## α-cristobalite SiO2(101) surface with 4.9 single silanol groups per nm², band of the bend of CH bonded to two C and Hf (the 5th highest in wavenumber of 5 such; 2 modes per cell) at the reacting site after the step O-H* + Hf(MeCp)2Me(OMe) → O-Hf(MeCp)2(OMe)* + CH4, 1.6 nm² cell
DFT-PBEsol results
remark: not checked against measurements; the product may have lower forms
infrared intensity (per cell, field normal to the surface): 4.9 km/mol

## aqueous conversion of [Fe(C2H6O2)(H2O)4]³⁺ (octahedral, sextet, ligand bound by 2 alcohol OH, protonated at coordinated alcohol O ×2) to [Fe(C2H6O2)(H2O)6]³⁺ (pentagonal bipyramidal, sextet, ligand bound by 1 alcohol OH, protonated at alcohol O and coordinated alcohol O), balanced by liquid water; ligand, in any protonation state: ethylene glycol
PBE0-D3(BJ)/SMD//B3LYP-D4 with no outer waters results
remark: not checked against measurements
standard Gibbs energy change at 25 °C: 33.7 kJ/mol

## ZnInGaO4 (indium gallium zinc oxide) (R3m, no. 160), sodium replacing zinc, ordered model, charge -1, no free-carrier scattering, 1e20 defects/cm³, averaged over directions
PBEsol (partly with r2SCAN force constants) + T-matrix and Boltzmann transport results
remark: the same calculation in r2SCAN missed its lab check on dopants that give free carriers; the defect's scattering is probably a little low; the change in the bonds probably reaches beyond the atoms calculated; the real, disordered material conducts heat much less well; probably a little high, from the phonon mesh
reduction of the lattice thermal conductivity at 300 K: 7.7 %
added thermal resistivity at 300 K: 3.6 m K/kW

## dissociation of adsorbed H2 into 2 H adatoms on Mo(110) with CO preadsorbed at 7.1 nm⁻², 1.12 nm² cell
harmonic transition-state theory on optB88-vdW//rev-vdW-DF2 results
remark: the same calculation in rev-vdW-DF2 missed its lab check on clean surfaces' barriers
log10 of the forward rate constant in s⁻¹ (200 °C): 12.2
log10 of the forward rate constant in s⁻¹ (300 °C): 12.3
log10 of the forward rate constant in s⁻¹ (400 °C): 12.5
log10 of the backward rate constant in s⁻¹ (300 °C, per site at unit coverages): 5.8
log10 of the reaction probability per collision from the gas (300 °C, if the layer doesn't block it): -0.4

## the reaction CH3CCH* → CH3CC* + H* on Si-terminated PtSi(011) (axes b < a < c)
harmonic transition-state theory on rev-vdW-DF2 results
remark: this method missed its lab check on barriers
log10 of the forward rate constant in s⁻¹ (200 °C): -5.1
log10 of the forward rate constant in s⁻¹ (300 °C): -1.7
log10 of the forward rate constant in s⁻¹ (400 °C): 0.8
log10 of the backward rate constant in s⁻¹ (300 °C, per site at unit coverages): 0.5
log10 of the reaction probability per collision from the gas (300 °C): -0.3

## MgO (magnesium oxide), mercury replacing magnesium, in its lowest form at each charge
DFT-r2SCAN results
remark: not checked against measurements
isotropic principal value of the elastic dipole (positive if it expands the crystal) (charge 0): 12.9 eV

## Sr2Rh (Fm-3m, no. 225), r2SCAN structure
LAK results
remark: the lattice has imaginary phonons at 295 K in one or more functionals
ballistic conductance per area (across the (001) plane): 0.416 ×10¹⁵ S/m²
ballistic conductance per area (across the (110) plane): 0.450 ×10¹⁵ S/m²
ballistic conductance per area (across the (111) plane): 0.470 ×10¹⁵ S/m²

## surface reaction Ru(cyclo[C(CH2)CHCHCHCH])_ads → Ru_ads + cyclo[C(CH2)CHCHCHCH]_ads on Ru(0001)
harmonic transition-state theory on r2SCAN+rVV10//rev-vdW-DF2 results
remark: the same calculation in rev-vdW-DF2 missed its lab check on barriers; DFT didn't follow the whole path
log10 of the forward rate constant in s⁻¹ (200 °C): 7.1
log10 of the forward rate constant in s⁻¹ (300 °C): 8.1
log10 of the forward rate constant in s⁻¹ (400 °C): 8.8
log10 of the backward rate constant in s⁻¹ (300 °C, per site at unit coverages): 4.5

## NH2 on the Si(100)-(2×1):F surface, one F on every dimer atom, coverage 0.85 per nm², intact
ωB97M-V//r2SCAN+rVV10 results
remark: not checked against measurements; at best metastable, as a reacted form is lower in r2SCAN+rVV10; a bond of the surface opens
adsorption energy (negative if bound): -2.51 eV

## α-quartz germanium dioxide (P3_121, no. 152), hafnium replacing germanium
DFT-r2SCAN results
remark: this charge state isn't settled
local moment on the Hf atom (charge +3, in its PAW sphere): -0.04 μB

## NiSi2 (nickel disilicide) (Fm-3m, no. 225), freestanding 0.93-nm-thick (111)-oriented thin film, 9 atomic layers, both faces Si-terminated and cut 0.78 Å above the next Ni layer, 300 K, current along [1-21]
DFT-r2SCAN results
remark: not checked against measurements
ballistic conductance per width: 6.02 G₀/nm
ballistic conductance per cross-sectional area: 0.500 ×10¹⁵ S/m²
ratio to the bulk's ballistic conductance per area: 0.874
ratio to the bulk's conductivity (at the same constant relaxation time): 0.969

## bare C54-TiSi2(001), reacted Cl2 (split into 2 × Cl (on Ti)), coverage 0.64 per nm²
r2SCAN on r2SCAN+rVV10 geometries results
remark: the thin slab distorts; the surface is metastable, as it has a lower form; other products may be lower
work function with the adsorbate: 4.40 eV